Calculated properties

Task: estimate the a mean-field microkinetic model on r2SCAN+rVV10//rev-vdW-DF2 (worse than guessing on published processes) result for Mo(PF3)6/SiH2I2 thermal ALD of MoSi2 (Mo(PF3)6 dosed first) on Si-terminated t-MoSi2(112) (t = tetragonal) (doses: 10 Pa for 2 s then 100 Pa for 10 s, with 5 s purges) (remark: this model missed its lab check; saturation is unsure, as dense layers rebuild the surface; no growth of MoSi2; that may be false, as this functional puts deposition too far uphill; not yet steady).
Answer: net Mo gain per ALD cycle at a substrate temperature of 300 °C 0.00 atoms/nm² and net Si gain per ALD cycle at a substrate temperature of 300 °C 0.00 atoms/nm²

Task: estimate the scalar-relativistic ωB97M-V result for an isolated neutral Mg–Ge atom pair (zero of energy at infinitely separated atoms, lowest electronic state obtained) (remark: not checked against measurements).
Answer: E_int at R = 1.8 Å 3.111 eV, E_int at R = 2 Å 0.877 eV, E_int at R = 2.2 Å -0.200 eV and E_int at R = 2.4 Å -0.640 eV

Q: What does harmonic transition-state theory on RPBE//rev-vdW-DF2 give for *SiH2Cl → *SiH2 + *Cl on C54-TiSi2(111) (Si-terminated)?
A: The decadic logarithm of the forward rate coefficient in s⁻¹ at 200 °C is 11.6, the decadic logarithm of the forward rate coefficient in s⁻¹ at 300 °C is 11.7, the decadic logarithm of the forward rate coefficient in s⁻¹ at 400 °C is 11.8 and the log10 of the backward rate constant in site⁻¹ s⁻¹ at 300 °C and unit coverages is 12.0.

Q: What does transition-state theory on HSE06-D3(BJ)//r2SCAN+rVV10 give for the reaction Mo(C6H6)2 → Mo(C6H6)* + C6H6 at a full inhibitor layer of bis(dimethylamino)dimethylsilane (bound by SiMe2(NMe2)2 + H* → SiC4H12N* + C2H7N; 1.8 per nm²) on amorphous Al2O3 surface bearing 7.2 OH groups per nm² (1.11 nm² supercell, gas pressure 10 Pa) (remark: not checked against measurements; from a constrained structure, not a true saddle; one patch of a glass that a learned potential made; the slab has a lower form; with estimated vibrations)?
A: The log10(k/s⁻¹) from the adsorbed state at 250 °C is -3.2.

Q: What does RPBE on r2SCAN+rVV10 geometries give for single iridium adatom on suspended monolayer PtSe2 (1T polytype) without defects (remark: not checked against measurements; may not be converged; a lower state that displaces an atom of the sheet isn't counted)?
A: The activation energy for penetration of the sheet from its lowest-energy site is 1.60 eV.

Q: What does PBEsol ΔSCF on r2SCAN+rVV10 geometries give for an O atom (in C4H10O2Si; bonded to C and Si; one of 2 alike) of the adsorbed product of the step O-H* + O-Si(OEt)3* → (O)2Si(OEt)2* + EtOH (earlier: Si(OEt)4 binds at O-H and loses OEt as EtOH) on amorphous SiO2 with 4.1 OH per nm² (coverage 0.69 per nm²) (remark: its lab check passed, but had no case like this; one small patch, and a learned potential made the glass; the surface is metastable, as it has a lower form; the product may have lower forms)?
A: The oxygen 1s ionisation energy referred to the adsorbate-free surface's vacuum level after calibration against a single measured line is 538.15 eV and the ΔBE(O 1s) vs. the substrate peak is -0.01 eV.

Task: estimate the DFT (r2SCAN) result for an O atom (bonded to 2 In and 2 Zn; 3.84 Å from the defect) at an O vacancy holding one H (charge +1; as H on metal; the missing O was bonded to 1 In, 1 Ga and 2 Zn; nearest metals Ga at 1.9 Å, In at 2.3 Å, Zn at 2.6 Å, Zn at 3.1 Å and In at 3.6 Å) in non-crystalline InGaZnO4 (remark: such values missed their lab check; a learned potential made the glass; includes a lasting rearrangement of the glass).
Answer: ¹⁷O quadrupole coupling constant (C_Q) 2.68 MHz and η (EFG) 0.09

Q: What does B2GP-PLYP-D3(BJ)//ωB97X-D3(BJ) give for the gas-phase reaction e + GeH2I2 → GeHI2 + H⁺ + 2e (remark: not checked against measurements)?
A: The 0 K thermochemical threshold energy is 16.72 eV.

Task: estimate the DFT (LDA) result for wurtzite GaN with substitutional Be on 6.25% of cations, charge-compensated by N vacancies on 2.08% of the N sublattice (single-domain, fully relaxed Ga45Be3N47 supercell, one special quasi-random structure) (remark: not checked against measurements).
Answer: elastic stiffness constant C11 347 GPa, elastic stiffness constant C12 131 GPa, elastic stiffness constant C13 97 GPa, elastic stiffness constant C33 387 GPa and elastic stiffness constant C44 90 GPa

Task: estimate the DFT (LDA) result for rs-AlN with 4.17 cation% Mg and 2.08 cation% Ta (stress-free, Al45Mg2TaN48 SQS supercell, one configuration) (remark: the same calculation in r2SCAN+rVV10 missed its lab check).
Answer: energy above the wurtzite phase 161.7 meV per formula unit

Q: What does DFT (PBEsol) give for GaN (gallium nitride) [P6_3mc] (B4 phase, fixed isotropic pressure 8 GPa, tensile axis [0001], all other stresses relaxed, hydrostatic state as the reference for stress and strain)?
A: The true tensile stress σ at ε = 1% is 3.68 GPa, the true tensile stress σ at ε = 2.5% is 9.23 GPa, the true tensile stress σ at ε = 5% is 18.4 GPa, the true tensile stress σ at ε = 7.5% is 26.8 GPa, the true tensile stress σ at ε = 10% is 34.3 GPa and the true tensile stress σ at ε = 12.5% is 40.1 GPa.

Task: estimate the r2SCAN+rVV10 on rev-vdW-DF2 geometries result for an ordered monolayer of the alkyne C20H38 (R-C≡CH → RCC* + ½ H2, R = octadecyl) on clean Cu(111) single-crystal surface (remark: not checked against measurements; a small difference, which magnifies errors).
Answer: energy change per molecule added on taking the packing density from 3.64 to 4.55 per nm² (negative if energy is released) -2.2 eV and energy change per molecule added on taking the packing density from 4.55 to 5.21 per nm² (negative if energy is released) -2.8 eV

Q: What does HSE06-D3(BJ)//r2SCAN+rVV10 give for the reaction SiH2* → SiH* + H* (decomposition of an adsorbed fragment; the group's H moves to a surface Ge atom that is bonded to its site) bridging neighbouring atoms of two dimers in one row (Ge and Ge) on otherwise clean 2×1-reconstructed Ge(001) under an in-plane strain of −1.5% (2.48 nm² simulation cell) (remark: r2SCAN+rVV10 missed its lab check on barriers)?
A: The E_act is 1.21 eV and the reverse barrier height Eb,rev is 0.73 eV.

Q: What does harmonic transition-state theory on r2SCAN+rVV10//rev-vdW-DF2 give for the dissociation of adsorbed CH3CNHC into adsorbed CH3CNC and H on Ru(0001) (remark: the same calculation in rev-vdW-DF2 missed its lab check on barriers)?
A: The decadic logarithm of the forward rate coefficient in s⁻¹ at 200 °C is 1.6, the decadic logarithm of the forward rate coefficient in s⁻¹ at 300 °C is 3.6, the decadic logarithm of the forward rate coefficient in s⁻¹ at 400 °C is 5.1 and the log10 of the backward rate constant in site⁻¹ s⁻¹ at 300 °C and unit coverages is 0.3.

Task: estimate the scalar-relativistic r2SCAN result for an isolated pair of neutral Si and Ga atoms (lowest electronic state found, spin-unrestricted).
Answer: ⟨S²⟩ value at R = 1.8 Å 0.76, ⟨S²⟩ value at R = 2 Å 3.75 and ⟨S²⟩ value at R = 2.2 Å 3.75

Task: estimate the transition-state theory on rev-vdW-DF2//r2SCAN+rVV10 result for the reaction Ru(dmbd)(CO)3 → Ru(CO)3* + dmbd* (Ru(dmbd)(CO)3 = tricarbonyl(2,3-dimethylbutadiene)ruthenium) at a full inhibitor layer of ethanol (bound by EtOH → C2H5O* + ½ H2; 6.7 per nm²) on clean TiN(100) surface (1.78 nm² supercell, gas pressure 10 Pa) (remark: not checked against measurements; from a constrained structure, not a true saddle; with estimated vibrations).
Answer: log10(k/s⁻¹) from the adsorbed state at 250 °C -34.1

Task: estimate the RPBE//rev-vdW-DF2 result for the reaction CCH2CH2CH(O)CHC* → CCHCH2CH(O)CHC* + H* on W(110).
Answer: transition-state energy relative to the adsorbed reactant 0.42 eV

Task: estimate the PBEsol ΔSCF on r2SCAN+rVV10 geometries result for a Mo atom (in C5MoO5; bonded to 5 C and O, and to 2 Co of the surface) of reacted Mo(CO)6 (split into C5MoO5 (on Co) and CO (on Co)) on bare Co(0001) (coverage 1.19 per nm²) (remark: its lab check passed, but had no case like this; its calibration, in a metal, may not carry over; other products may be lower; less sure for a transition metal in a compound).
Answer: Mo 3d5/2 core-level binding energy relative to EF (calibrated against one experimental peak) 227.74 eV

Task: estimate the LC-ωPBE-D3(BJ)/SMD//B3LYP-D4 with no outer waters result for the aqueous half-reaction [VO2Cl(H2O)3] + H⁺ + e⁻ ⇌ [VOCl(OH)(H2O)2] + H2O (remark: the same calculation in ωB97M-V/SMD missed its lab check; the method's mean absolute error on like measurements is 0.44 V).
Answer: standard-state reduction potential referenced to SHE 1.21 V

Task: estimate the ωB97M-V/C-PCM//B3LYP-D4 result for Ge–H bond oxidation in GeH(GeH3)F-H (Ge cluster model) by aqueous HO2⁻ (3 additional explicit water molecules, 1 M etchant, stepwise oxidation) (remark: this method missed its lab check; probably too high, as this functional overestimates saddles with a long O-O bond; ωB97M-V's barriers for Ge and SiGe are far above those from measured etch rates).
Answer: ΔG‡ at 25 °C (maximum rise in G from the reactants or any prior minimum) 119.8 kJ/mol and log10 of the reaction rate per bond in 1/s from the Eyring equation at 25 °C with 1 M etchant -8.2

Q: What does hybrid DFT (HSE06) give for an Y monovacancy (V_Y) in cubic yttrium oxide (charge +2, spin 3/2, on the Y site with 6 O at a mean 2.28 Å, about C2 symmetry, nucleus: O with 1 O at 1.32 Å and 2 Y at 2.57 to 2.62 Å, 3.67 Å from the atom with the most spin, mean of 2 alike) (remark: the state is in doubt; the ground state is unsure)?
A: The oxygen-17 hyperfine interaction tensor eigenvalue closest to zero is 12.0 MHz, the ¹⁷O HFC principal value Aii (second largest in magnitude) is 13.3 MHz, the largest-magnitude principal value of the ¹⁷O hyperfine tensor is -71.6 MHz and the core-polarization contribution to the ¹⁷O isotropic hyperfine coupling constant is 23.1 MHz.

Q: What does rev-vdW-DF2 give for the band of the Al-O stretch of O bonded to Al and Mo (mixed with the Mo-O stretch of O bonded to Al and Mo; motion of the slab's own bonds; one mode per cell) at the reacting site after the step MoO2Cl2 → MoO2Cl* + Cl* on bare AlN(10-10) (slab model with a cell area of 0.9 nm²) (remark: the product may have lower forms)?
A: The average bond length for the stretching mode is 1.772 angstrom.

Q: What does ωB97M-V/SMD//B3LYP-D4 give for the aqueous cleavage of the Hf-O bond of Hf(OH)3-OTi(OH)3 (a cluster model of doped or mixed HfO2) by HF2⁻ (microsolvated by 3 extra waters, 1 mol/L etchant, metal binds the entering ligand first) (remark: this method missed its lab check; the change with temperature is unreliable; another path, with a much lower barrier, may be taken instead; the metal has fewer neighbors than in many solids, so may react far more easily than its film; the metal may hold too few waters; ωB97M-V's barriers on metals are below measured ones; forms with a further bridge, which can be much lower, were left out)?
A: The ΔG‡ at 80 °C (maximum rise in G from the reactants or any prior minimum) is 69.5 kJ/mol and the log10 of the reaction rate per bond in 1/s from the Eyring equation at 80 °C with 1 M etchant is 2.6.

Task: estimate the HSE06-D3(BJ)//r2SCAN+rVV10 result for the reaction As2(g) → As2* (adsorption of a growth species) on clean Si(111)-(2×2) with adatoms (1.54 nm² simulation cell) (remark: not checked against measurements; a bond of the slab itself opens; includes a rearrangement of the surface).
Answer: adsorption energy E_ads (negative if bound) -3.79 eV

Q: What does HSE06 on r2SCAN+rVV10 geometries give for Pca2₁ Hf0.5Zr0.5O2 with 6.25% Sb on cation sites, compensated by vacancies on 1.56% of O sites (zero stress, single Hf15Zr15Sb2O63 SQS, homogeneous polarization switching via the tetragonal phase) (remark: not checked against measurements; the tetragonal structure is distorted)?
A: The ferroelectric switching barrier is 52.6 meV per formula unit.

Q: What does PBEsol on HSE06 geometries give for the vacancy–F complex (V_Ge–F_i) in zincblende SiGe [F-43m] (an ordered alloy, charge -1, spin 1, about Cs symmetry, nucleus: Si with 4 Ge at 2.40 to 2.42 Å, 2.42 Å from the atom with the most spin, mean of 2 alike, the lower in isotropic coupling's size of 2 such) (remark: the isotropic part lacks core polarization)?
A: The Si-29 contact hyperfine constant is -8.30 MHz and the anisotropic ²⁹Si hyperfine constant b (A∥ = a + 2b) is -2.43 MHz.

Task: estimate the r2SCAN + one-dimensional multiphonon theory with HSE06 coupling result for interstitial N in β-Si3N4 [P63/m] (net spin 1 μB at charge 0 and 0 μB at charge -1, in a metastable form at charge 0) (remark: from an extrapolated curve; near or past the s-wave limit, so it only shows fast capture; such values missed their lab check badly, and real capture can be far faster).
Answer: σp(T = 300 K) for direct multiphonon capture of a hole at a defect of charge -1 9.9e-14 cm²

Q: What does r2SCAN+rVV10 give for Sn on Te's site in free-standing monolayer 2H-MoTe2 (remark: a lower bound, as the guest's own compounds aren't counted; not checked against measurements)?
A: The E_form (neutral, Mo-rich, α-Sn reservoir) is 1.83 eV and the E_form (neutral, Te-rich, α-Sn reservoir) is 2.16 eV.

Task: estimate the DFT (r2SCAN) result for a Zn atom (bonded to 4 O; 3.01 Å from the defect) at an O vacancy holding one H (charge +1; as H on metal; the missing O was bonded to 1 Ga and 2 Zn; nearest metals Ga at 1.9 Å, Zn at 2.0 Å, Zn at 2.8 Å, Zn at 3.0 Å and Zn at 3.3 Å) in amorphous phase of In-Ga-Zn-O with 2:1:1 cation stoichiometry (remark: not checked against measurements; a learned potential made the glass; without the cell's charged background, about 0.2 eV higher per unit of positive charge; with the core hole its sign may differ).
Answer: Zn 1s binding energy shift without final-state effects, relative to the Zn average in the defect-free film -0.06 eV and initial-state contribution to the Zn 1s binding energy shift, referenced to the same atom with no defect present 0.25 eV

Task: estimate the HSE06 ΔSCF result for an Al atom (bonded to 4 O at 1.70 to 1.93 Å; 2.6 Å from the defect's centre; 3.0 Å into the amorphous Al2O3 from the interface) at an O vacancy (charge +2; 0.6 Å into the amorphous Al2O3 from the interface) in a stack of a-Al2O3/a-SiO2 stack (remark: atoms' shifts narrowly missed their lab check; one small model of the interface; the frozen core made Al's shifts 12% off in test molecules).
Answer: Al 2p XPS peak shift toward higher binding energy from the average position inside the amorphous Al2O3 before the defect is introduced 1.38 eV

Task: estimate the ωB97M-V/SMD//B3LYP-D4 with no outer waters result for the formation of [Ag(C3H4N2)(H2O)3]⁺ from [Ag(H2O)5]⁺ and C3H4N2 in water with loss of 2 H2O (ligand, in any protonation state: pyrazole) (remark: this method missed its lab check; the method's mean absolute error on like measurements is 8.1 log units; a structure keeps a stray imaginary mode).
Answer: decadic logarithm of the complexation constant at 25 °C 3.1 and standard Gibbs energy of reaction (ΔrG°) at 25 °C -17.5 kJ/mol

Task: estimate the transition-state theory on HSE06-D3(BJ)//r2SCAN+rVV10 result for the reaction O-H* + Hf(NMe2)4 → O-Hf(NMe2)3* + HNMe2 (Hf(NMe2)4 = tetrakis(dimethylamido)hafnium) at a full inhibitor layer of aniline (bound by aniline + OH* → C6H6N* + H2O; 2.3 per nm²), less one molecule per cell, on hydroxylated m-ZrO2(-111) surface (4.5 bridging OH/nm²) (1.33 nm² supercell, gas pressure 10 Pa) (remark: not checked against measurements; other bonds change too; with estimated vibrations).
Answer: base-10 logarithm of the reactive sticking coefficient, 250 °C 0.0